At the B3LYP-D4/C-PCM level, the second intermediate in the aqueous cleavage of the Si-O bond of SiF3-OSO2OH (a cluster model of SiO2 in sulfuric acid) by acid hydrolysis with H3O⁺ (3 further explicit waters, etchant at 1 mol/L, associative path; at this point: adduct) shows a length of the Si–O bond to the leaving group of 1.812 Å.
According to B3LYP-D4/C-PCM, the third intermediate in the aqueous cleavage of the Si-O bond of Si(OSiH3)2(OH)-OSiH3 (a cluster model of SiO2) by water (3 further explicit waters, in pure water, associative path; at this point: adduct) has a length of the Si–O bond to the leaving group of 2.017 Å.
At the B3LYP-D4/C-PCM level, the first intermediate in the aqueous cleavage of the Si-O bond of Si(OSiH3)F2-OSiH3 (a cluster model of SiO2) by HF with H3O⁺ (3 further explicit waters, etchant at 1 mol/L, its parts already together, associative path; at this point: adduct) shows a length of the Si–O bond to the leaving group of 1.683 Å.
According to B3LYP-D4/C-PCM, the fourth transition state in the aqueous cleavage of the Si-O bond of Si(NH2)2(OH)-OSiH3 (a cluster model of silicon oxynitride) by HF2⁻ (3 further explicit waters, etchant at 1 mol/L, associative path; at this point: Si-O breaks) has a length of the Si–O bond to the leaving group of 2.751 Å and an abs(ν$_{imag}$) of 134 cm⁻¹.
According to B3LYP-D4/C-PCM, the second transition state in the aqueous cleavage of the Si-O bond of SiF2-O in the ring SiF2O(SiH2O) (a cluster model of strained SiO2) by acid hydrolysis with H3O⁺ (3 further explicit waters, etchant at 1 mol/L, associative path; at this point: Si-O breaks and 2 H transfers) has a length of the Si–O bond to the leaving group of 1.857 Å and an abs(ν$_{imag}$) of 236 cm⁻¹.
At the B3LYP-D4/C-PCM level, the first intermediate in the aqueous cleavage of the Si-O bond of SiF3-OGe(OH)3 (a cluster model of SiGe's oxide) by HF2⁻ (3 further explicit waters, etchant at 1 mol/L, associative path; at this point: adduct) shows a length of the Si–O bond to the leaving group of 1.651 Å.
According to B3LYP-D4/C-PCM, the second transition state in the aqueous cleavage of the Si-O bond of Si(OSiH3)2(SiH3)-OSiH3 (a cluster model of silicon's native oxide) by OH⁻ (3 further explicit waters, etchant at 1 mol/L, associative path; at this point: Si-O breaks) has a length of the Si–O bond to the leaving group of 2.353 Å and an abs(ν$_{imag}$) of 107 cm⁻¹.
At the B3LYP-D4/C-PCM level, the third saddle point along the reaction coordinate for Si–O cleavage by OH⁻ in water (SiO$_2$ modeled as a SiF$_3$-OSi(OH)F$_2$ cluster) (3 further explicit waters, etchant at 1 mol/L, associative path; at this point: Si-O forms) shows a length of the Si–O bond to the leaving group of 1.720 Å, an abs(ν$_{imag}$) of 77 cm⁻¹, a forming Si–O bond distance of 2.836 Å and a ∠(forming bond, bond to LG) of 88 deg.
According to B3LYP-D4/C-PCM, the second intermediate in the aqueous cleavage of the Si-O bond of SiF3-OPO(OH)2 (a cluster model of phosphosilicate glass) by water (3 further explicit waters, in pure water, associative path; at this point: adduct) has a length of the Si–O bond to the leaving group of 1.765 Å.
According to B3LYP-D4/C-PCM, the first transition state in the aqueous cleavage of the Si-O bond of Si(OH)-O at a corner of the prism Si6O9, on the edge between its two triangles, whose other corners bear H (a cluster model of SiO2) by water (helped by H3PO4) (3 further explicit waters, etchant at 1 mol/L, associative path; at this point: Si-O forms) has a length of the Si–O bond to the leaving group of 1.632 Å, an abs(ν$_{imag}$) of 95 cm⁻¹, a forming Si–O bond distance of 2.515 Å and a ∠(forming bond, bond to LG) of 77 deg.
According to ωB97X-D3(BJ), the transition state of the gas-phase reaction Si(OCH3)3(CH2CH2CH3) + cyclo[NHSiH2NHSiH2] → Si(OCH3)2(CH2CH2CH3)(cyclo[NSiH2NHSiH2]) + CH3OH (singlet path; second reactant: a molecular model of a silazane ring of two Si; surface modeled: silicon nitride) has a Si···O separation in the bond undergoing cleavage of 1.95 Å, a Si–O Mayer BO (bond being broken) of 0.69, a H···N separation in the bond undergoing cleavage of 1.23 Å, a H–N Mayer BO (bond being broken) of 0.46, a forming Si–N bond length of 1.85 Å and a MBO of the forming Si–N bond of 0.82.
According to B3LYP-D4/C-PCM, the first transition state (TS1) in the aqueous reaction of H2O with Si(OH)$_3$-OSiH$_3$ (SiO$_2$ model cluster, Si-O bond cleavage) (4 further explicit waters, in pure water, associative path; at this point: Si-O forms and 2 H transfers) has a length of the Si–O bond to the leaving group of 1.747 Å, an abs(ν$_{imag}$) of 521 cm⁻¹, a forming Si–O bond distance of 1.814 Å and a ∠(forming bond, bond to LG) of 177 deg.
At the B3LYP-D4/C-PCM level, the first transition state in the aqueous cleavage of the Si-O bond of Si(OH)2(O⁻)-OSiH3 (a cluster model of SiO2 in an alkali) by HF (3 further explicit waters, etchant at 1 mol/L, associative path; at this point: Si-F forms) shows a length of the Si–O bond to the leaving group of 1.676 Å, an abs(ν$_{imag}$) of 146 cm⁻¹, a forming Si–F bond distance of 2.169 Å and a ∠(forming bond, bond to LG) of 177 deg.
According to B3LYP-D4/C-PCM, the second intermediate in the aqueous cleavage of the Si-O bond of SiF3-OPO(OH)2 (a cluster model of phosphosilicate glass) by water (helped by H3PO4) (3 further explicit waters, etchant at 1 mol/L, associative path; at this point: adduct) has a length of the Si–O bond to the leaving group of 1.682 Å.
According to B3LYP-D4/C-PCM, the intermediate species in Si–O bond rupture via H$_3$PO$_4$ attack on Si(OSiH$_3$)$_2$(OH)-OSiH$_3$ (a molecular model of SiO$_2$) in aqueous medium (3 further explicit waters, etchant at 1 mol/L, associative path; at this point: adduct) has a length of the Si–O bond to the leaving group of 1.994 Å.
According to B3LYP-D4/C-PCM, the third transition state in the aqueous cleavage of the Si-O bond of Si(OH)3-OSi(OH)3 (a cluster model of SiO2) by HF with H3PO4 (3 further explicit waters, etchant at 1 mol/L, its parts already together, associative path; at this point: Si-O breaks) has a length of the Si–O bond to the leaving group of 2.273 Å and an abs(ν$_{imag}$) of 126 cm⁻¹.